formula & symmetry & system & theory & remark & result & experiment \\
\hline
Ba3HfZrSnO9 & #156 & - & PBEsol & - & lowest optical phonon frequency at Γ (imaginary shown as negative) 88.86 cm-1; mean clamped-ion dielectric constant 4.716; n_avg (long-wavelength limit, mean over directions) 2.172; Δn (ne − no) -0.002 & - \\
Be3Zn2SeTe4 & #160 & -2.25% strain along [11-20], no Poisson relaxation & HSE06 & - & calculated band gap Eg 2.1 eV & - \\
RbTl2InBr4 & #10 & - & DD-r2SCANH & - & calculated direct band gap 3.489 eV & - \\
ordered Hg0.375Cd0.625S & #160 & - & PET-MAD-S 1.6 (machine-learned potential) & - & lowest optical phonon frequency at Γ (imaginary shown as negative) 13.95 cm-1; mean κ_lat (T = 300 K) 1.336 W m⁻¹ K⁻¹; lattice contribution to the thermal conductivity normal to the c axis at 300 K 1.552 W m⁻¹ K⁻¹; c-axis κ_lat at 300 K 0.903 W m⁻¹ K⁻¹; directionally averaged lattice thermal conductivity at 300 K without isotope scattering 1.350 W m⁻¹ K⁻¹ & - \\
ScZr2 & #139 & - & WC & doubtful & Fermi velocity averaged over the Fermi surface 2.364 10⁵ m/s & - \\
In2AlN3 & #164 & 6 GPa & r²SCAN & without LO-TO splitting & highest Γ-point phonon frequency 655 cm-1 & - \\
SnTe & #36 & - & r2SCAN+rVV10 & - & volumetric mass density 6.328 g/cm3; ⟨dNN⟩ 2.928 Å; cell length a 4.476 Å; lattice parameter b 12.35 Å; lattice constant c 4.675 Å; mean distance between the tin site and the 4 closest atoms 3.110 Å & SnTe (cubic, Fm-3m): density = 6.45 g/cm³ \\
KB3S5 & P1 & +1.2% uniaxial strain along [010] & GW (G0W0@HSE06) & - & calculated band gap Eg 4.7 eV & - \\
YTaSb & #129 & - & HSE06 & - & average volume per atom 23 Å³/atom & - \\
half-Heusler TiPtGe & #216 & under biaxial strain of -1.5% in the (110) plane & GW (G0W0@PBE) & - & calculated band gap Eg 1.2 eV & - \\
Rh2Ni3 & #139 & - & PET-OMat-S (machine-learned potential) & - & elastic constant C44 139.9 GPa; Voigt-Reuss-Hill Poisson ratio ν_VRH 0.308; longitudinal sound speed in the polycrystalline material 5.670 km/s; isotropic aggregate VS 2.987 km/s; Debye temperature from elastic constants 431.8 K & - \\
ScHf2N2 & Immm & - & PBEsol & - & resistivity ρ at 300 K 26 μΩ·cm & - \\
TiAuAl & #71 & - & PBEsol & - & lowest optical phonon frequency at Γ (imaginary shown as negative) 78.07 cm-1; electron-phonon interaction constant lambda 0.518; electron mean free path λ (300 K) 3.241 nm & - \\
D022 Pd3In & - & +2.25% strain along [110], no Poisson relaxation & PET-OMat-S (machine-learned potential) & - & lowest optical phonon frequency at Γ (imaginary shown as negative) 114.9 cm-1 & - \\
SO3 & #14 & [001], [010] shear strain component = +4.5% & SevenNet-l3i5+D3(BJ) (machine-learned potential) & without LO-TO splitting & highest Γ-point phonon frequency 1431 cm-1 & - \\
MgMn2P2 & P-3m1 & - & HSEsol & doubtful; without LO-TO splitting & highest Γ-point phonon frequency 285 cm-1 & - \\
LiZrRuBi & #216 & - & r²SCAN & - & heat of formation -0.4 eV/atom & - \\
TiAl2Si & #119 & lattice parameters set to ZrAl2Si values & r²SCAN & - & ⟨dNN⟩ 2.756 Å; mean distance between the titanium site and the 12 closest atoms 2.859 Å & - \\
ordered KYSe0.5S1.5 & #8 & - & PET-OMat-S (machine-learned potential) & - & shear modulus (VRH average) 22.70 GPa; E_VRH 57.16 GPa; frequency of the highest optical mode at Γ in the computed cell 258.4 cm-1; mixing energy relative to KYS2 and KYSe2 in the P-3m1 structure 4.529 meV per atom; Voigt-Reuss-Hill Poisson ratio ν_VRH 0.259; longitudinal sound speed in the polycrystalline material 4.622 km/s & - \\
LaIrGe & #109 & - & PBEsol & - & average DOS within approximately ±0.2 eV of the Fermi level 0.540 states/eV per atom; orientationally averaged unscreened plasma frequency 2.352 eV; ab-plane unscreened plasma frequency 2.295 eV; free-carrier plasma energy in the c direction 2.461 eV; orientationally averaged ρλ figure of merit 30.39 10⁻¹⁶ Ω m²; in-plane ρλ product 27.80 10⁻¹⁶ Ω m² & - \\
Sc2AuGa3 & #156 & - & r²SCAN & - & cell length a 4.324 Å; lattice constant c 6.774 Å; volumetric mass density 7.509 g/cm3; ⟨dNN⟩ 2.661 Å & - \\
LaGaO2S & #99 & - & rVV10 & - & lowest optical phonon frequency at Γ (imaginary shown as negative) 124.0 cm-1 & - \\
BeZn2Se3 & #156 & - & r²SCAN & - & volumetric mass density 4.988 g/cm3; ⟨dNN⟩ 2.341 Å; cell length a 3.891 Å; lattice constant c 9.564 Å; mean distance between the beryllium site and the 4 closest atoms 2.314 Å & - \\
Ga4TeSeS2 & Cm & - & rVV10 & - & average volume per atom 26 Å³/atom & - \\